DFT results

Q: What does r2SCAN with HSE06 band edges give for the point defect V_Ba in BaCa2MgSi2O8 (space group P-3) (Δμ at the growth limit of lowest defect ΔHf) (remark: further charges may be stable)?
A: The defect formation energy at the valence band maximum (q = +2) is 4.70 eV, the defect formation energy at the valence band maximum (q = 0) is 5.11 eV, the defect formation energy at the valence band maximum (q = -1) is 5.26 eV and the defect formation energy at the valence band maximum (q = -2) is 7.09 eV.

Q: What does r2SCAN give for the (130) surface of BiTi8O7 (space group Cmmm) (ending in half a plane of Bi over O)?
A: The surface energy per unit area is 1.42 J/m^2.

Q: What does HSE06 give for a (100)-oriented mawsonite Cu6Fe2SnS8 surface (terminated by CuSnS2 over Cu2S2, from the bulk band edges)?
A: The CBM depth below vacuum is 4.62 eV.

Q: What does r2SCAN give for a (100)-oriented NiIrO4 surface (space group Cmmm) (terminated by O over NiIrO2)?
A: The change in distance of the outermost O atoms from the slab midplane on relaxation is 0.04 Å.

Task: estimate the r2SCAN+rVV10 with HSE06 band edges result for the point defect V_Tl in Tl3Cu3Ta2S8 (space group C2) (lattice site 2a (0 0 0), growth environment most favourable for its incorporation).
Answer: formation energy for EF in the middle of the band gap 0.14 eV

Task: estimate the r2SCAN result for the point defect V_Ge^{0} in 4H-germanium (Wyckoff 4e, x = 0, y = 0, z = 0.09, germanium-rich growth conditions).
Answer: E_f 2.29 eV
As measured, Ge (Fd-3m) has a vacancy formation energy of 2.01 eV.

Q: What does r2SCAN+rVV10 give for the (101) surface of Sc4GeTe4 (space group C2/m) (ending in ScTe2 (out of Sc4GeTe4) over Sc3GeTe2 (out of Sc4GeTe4) and Sc4GeTe4)?
A: The change in distance of the outermost Sc atoms from the slab midplane on relaxation is -0.18 Å.

Task: estimate the PBE0 result for the (Ge_In–Mo_In) defect complex in cubic indium(III) oxide.
Answer: Eb (positive = bound) for Ge_In^{1+} + Mo_In^{3+} -> (Ge_In-Mo_In)^{4+} -0.68 eV and Eb (positive = bound) for Ge_In^{1+} + Mo_In^{2+} -> (Ge_In-Mo_In)^{3+} -0.47 eV

Q: What does HSE06 give for a (110)-oriented GaCrTeO6 surface (space group P42nm) (terminated by 3 O over Ga2Cr2Te2O6, from the bulk band edges)?
A: The ionisation energy is 8.39 eV.

Task: estimate the r2SCAN result for a (010)-oriented BiIn2IrO8 surface (space group Cmmm) (terminated by 2 O over BiIn2IrO4).
Answer: E − E_VBM of occupied surface states 0.16 eV and direction-averaged surface stress (tensile positive) 1.2 N/m

Q: What does r2SCAN with HSE06 band edges give for the point defect F_O in Ba4Hf3O10 (space group I4/mmm) (on the 4e position, fractional coordinates 0, 0, 0.21)?
A: The (1+/0) donor level above the valence band is 5.18 eV and the (1+/0) donor level below the conduction band is 0.01 eV.

Q: What does r2SCAN+rVV10 with HSE06 band edges give for Sn on Ag's site in Ag2SnSe2S (space group Cmc21) (remark: further charges may be stable)?
A: The no. of unpaired e⁻ (charge +2) is 1 and the no. of unpaired e⁻ (charge +1) is 0.00.

Task: estimate the r2SCAN+rVV10 result for a (001)-oriented Cu2HgGeTe3S surface (space group Cm) (terminated by half a plane of Cu over 2 Te and, on the other side, terminated by half a plane of Cu over Te).
Answer: average surface formation energy 0.46 J/m^2 and mean direction-averaged surface stress (tensile positive) 0.1 N/m

Q: What does r2SCAN+rVV10 with HSE06 band edges give for the point defect Pb_Bi in orthorhombic BiSbSe3 (Δμ at the growth limit of lowest defect ΔHf)?
A: The defect formation energy at the valence band maximum (q = +1) is 0.15 eV and the defect formation energy at the valence band maximum (q = -1) is 0.82 eV.

Task: estimate the HSE06 result for ZrTe2Br2 (space group C2/m).
Answer: calculated monolayer band gap 1.84 eV

Task: estimate the r2SCAN+rVV10 with HSE06 band edges result for the point defect V_Se in Zn3Te2Se (space group Cc) (Δμ at the growth limit of lowest defect ΔHf).
Answer: defect formation energy at the valence band maximum (q = +2) 0.67 eV, defect formation energy at the valence band maximum (q = +1) 1.96 eV, defect formation energy at the valence band maximum (q = 0) 2.33 eV, defect formation energy at the valence band maximum (q = -1) 4.00 eV, defect formation energy at the valence band maximum (q = -2) 5.44 eV and defect formation energy at the valence band maximum (q = -3) 8.15 eV

Task: estimate the DD-RSH-CAM result for the point defect S_O in rutile tin dioxide.
Answer: (1+/0) donor level above the valence band 1.87 eV and (1+/0) donor level below the conduction band 2.27 eV

Q: What does r2SCAN give for a (111)-oriented HP2-silicon disulfide surface (terminated by S over Si and 4 S, from the bulk band edges)?
A: The CBM depth below vacuum is 3.77 eV.

Task: estimate the r2SCAN+rVV10 result for the (001) surface plane of BaSe3 (barium triselenide) (space group P-421m) (terminated by 2 Se over Se, from the bulk band edges).
Answer: ionisation energy 6.06 eV

Q: What does r2SCAN+rVV10 with HSE06 band edges give for the point defect Cu_Th in TlCuThSe3 (space group Cmcm) (remark: further charges may be stable)?
A: The no. of unpaired e⁻ (charge +1) is 2, the no. of unpaired e⁻ (charge -1) is 0.00, the no. of unpaired e⁻ (charge -2) is 1 and the no. of unpaired e⁻ (charge -3) is 0.00.

Task: estimate the DD-RSH-CAM result for the point defect Zr_Si in sinoite (disilicon dinitride oxide) (remark: further charges may be stable).
Answer: (1+/0) donor level above the valence band 1.01 eV, (1+/0) donor level below the conduction band 7.12 eV, (0/2−) transition level above the valence band 6.67 eV, (0/2−) transition level below the conduction band 1.47 eV, (2−/3−) triple acceptor level above the valence band 7.78 eV and (2−/3−) triple acceptor level below the conduction band 0.36 eV

Q: What does r2SCAN give for a dilute Ge impurity in C54 titanium disilicide (space group Fddd) (remark: it replaces Si)?
A: The dissolution energy at saturation is 0.32 eV and the solute-induced volume change is 2.6 Å³ per solute atom.

Q: What does HSE06 give for a random alloy of Ag1.75Cu0.25ZnSiS4 (space group Pc)?
A: The calculated energy gap including spin-orbit interaction is 2.91 eV, the calculated minimum vertical gap between the valence and conduction bands is 3.05 eV and the calculated bowing parameter b of the energy gap is 0.50 eV.

Q: What does r2SCAN+rVV10 with HSE06 band edges give for the point defect F_S in Mo2Se3S (space group P3m1) (Δμ at the growth limit of lowest defect ΔHf)?
A: The formation energy for EF in the middle of the band gap is 1.50 eV.

Task: estimate the r2SCAN with HSE06 band edges result for Li on Ge's site in KGeH3 (space group P21/m) (in equilibrium with the phases into which the crystal would decompose).
Answer: formation energy for EF in the middle of the band gap 1.13 eV

Q: What does HSE06 give for the (001) surface of Ba3(CO3)Cl4 (space group Pnma) (ending in Cl over Ba, from the bulk band edges)?
A: The CBM depth below vacuum is 0.26 eV.

Q: What does PBE0 give for the (Mg_B–Si_B) defect complex in cubic boron nitride?
A: The (1+/0) donor level above the valence band is 0.50 eV.

Task: estimate the r2SCAN result for a (011)-oriented Mo2CoB2 surface (space group Immm) (terminated by MoB over Co).
Answer: surface energy per unit area 3.60 J/m^2

Q: What does r2SCAN give for the (10-10) surface of Co2Al5 (space group P63/mmc) (ending in 2 Al over Al)?
A: The work function φ is 4.03 eV.

Task: estimate the r2SCAN+rVV10 result for the (30-1) surface plane of As2O3 (arsenic(III) oxide) (space group P21) (terminated by O over O and AsO, from the bulk band edges).
Answer: CBM depth below vacuum 2.67 eV

Task: estimate the r2SCAN result for the (10-10) surface of ErPtIn (space group P-62m) (ending in Er over Pt).
Answer: direction-averaged surface stress (tensile positive) 1.1 N/m

Task: estimate the r2SCAN result for Sc2Hf3N4 (space group P-3m1).
Answer: electronic density of states N(EF) with SO coupling 0.33 per eV per atom and cohesive energy including spin-orbit coupling 6.91 eV atom⁻¹